First-principles data

compound & space group & case & expt. & theory & remark & result \\
\hline
La$_{2}$Cu$_{9}$Mn$_{3}$P$_{7}$ & P-6, hexagonal & arsenic atom occupying a phosphorus lattice site (next to 3 Cu and 6 Mn), 1 of 14 replaced & - & HISS & not the ground state & net spin moment of the cell 29.82 μB; largest spin moment on one atom 4.444 μB \\
HfNbCN & P4mm & - & - & r²SCAN+D3(BJ)-ATM & - & density of states within about 0.4 eV of the Fermi level 0.334 states/eV per atom \\
FrAuSe(100) slab & Cmcm, orthorhombic & thickness t = 14.6 Å & - & sX-LDA & - & ionization energy 4.7 eV \\
ordered Ba$_{0.25}$Ca$_{0.75}$Pd$_{2}$ & P3m1, trigonal & neutral calcium-on-palladium antisite defect (site 1 of 4), vs. pure elements, 36 atoms/cell & - & PET-OMAD-S (machine-learned potential) & - & formation energy 0.3 eV \\
Mn2SnS6 & C2/m & neutral Mn interstitial, 27-atom cell & - & hybrid DFT (HSE06) & - & theoretical gap between filled and empty levels 0.000 eV; net spin moment of the cell 25 μB; largest spin moment on one atom 4.400 μB \\
IrPt2Sn4 & R-3m & (10-11) surface, 10.9 Å film & - & HSEsol & - & work function 4.4 eV \\
MgAuZn$_{2}$(100) slab & I4/mmm, tetragonal & thickness t = 10.1 Å & - & DFT (PBEsol) & - & density of states within about 0.2 eV of the Fermi level 0.345 states/eV per atom \\
Mg2Cd2STe3 & Cm & (010) surface, 8.9 Å film & - & DFT (PBEsol) & - & theoretical smallest direct gap 1.947 eV \\
Ti2Ni & Cmcm & (110) surface, 8.5 Å film & - & DFT (PBEsol) & - & density of states within about 0.2 eV of the Fermi level 1.389 states/eV per atom \\
Rb$_{3}$As$_{2}$ & C2/c, monoclinic & neutral lithium at an interstitial site, 30-atom simulation cell, As-rich chemical potentials & - & DFT (PBEsol) & - & formation energy -0.2 eV \\
Ba$_{3}$ReO$_{6}$ & I4/m, tetragonal & - & - & MACE-MPA-0 (machine-learned potential) & - & formation energy -2.5 eV/atom \\
Ba3SrIr2O8 & Amm2 & - & - & SevenNet-l3i5 (machine-learned potential) & - & volume 16 Å³/atom \\
TiW$_{2}$Mn & F-43m, cubic & iron atom occupying a manganese lattice site, 1 of 8 replaced & - & BEEF-vdW & doubtful: it includes the strain energy of another functional's geometry & substitution energy 0.2 eV \\
RbKNaSb(10-10) slab & P-3m1, trigonal & thickness t = 4.9 Å & - & hybrid DFT (HSE06) & - & theoretical band gap 0.6 eV \\
Li2CdSiS4 & I-4 & (100) surface, 5.6 Å film & bulk Li2CdSiS4 (orthorhombic, Pmn21): band gap = 3.76 eV & HISS & - & theoretical band gap 4.0 eV \\
Ir$_{3}$Co(100) slab & I4/mmm, tetragonal & thickness t = 5.6 Å & - & hybrid DFT (HSE06) & - & theoretical band gap 0.0 eV \\
Nb$_{2}$CN & Cmc2$_{1}$, orthorhombic & sulfur atom occupying a nitrogen lattice site, 1 of 8 replaced & - & HSE03 & - & density of states within about 0.4 eV of the Fermi level 0.424 states/eV per atom \\
Cd$_{2}$ZnS$_{2}$Te & Cm, monoclinic & - & - & Stillinger-Weber (force field) & - & volume 26 Å³/atom \\
NbMn$_{2}$S$_{6}$ & C2/m, monoclinic & sheet, N = 2 layers & - & r²SCAN+rVV10 & - & theoretical band gap 0.0 eV \\
ScZrPtPd & - & (110) film, ≈9 Å thick, Pd → Ag substitution at the outermost Pd sites & - & DFT (PBEsol) & - & work function 3.8 eV \\
CoNi$_{4}$Cu$_{5}$ & C2/m, monoclinic & - & - & DFT (PBEsol) & - & volume 11 Å³/atom \\
Ca$_{3}$MgO$_{4}$ & P4/mmm, tetragonal & neutral calcium vacancy defect (site 2 of 2), 32-atom host supercell & - & DFT (LDA) & doubtful: the moment doesn't fit the electron count, so bands are partly filled on this k-mesh & net spin moment of the cell 1.786 μB; largest spin moment on one atom 0.501 μB \\
CuBiSF$_{2}$ & Cmcm, orthorhombic & - & - & hybrid DFT (HSE06) & - & theoretical band gap 3.1 eV \\
ordered Ba$_{2}$NBr$_{0.5}$I$_{0.5}$ & C2/m, monoclinic & - & - & DFT (PBEsol) & doubtful: it relaxed to a cell whose proportions differ from the given one's by over 8% & volume 29 Å³/atom \\